Calculated properties

Compound, Symmetry, Functional, Computed smallest direct gap [eV]
AcNaSeTe, R3m, LDA, 2.350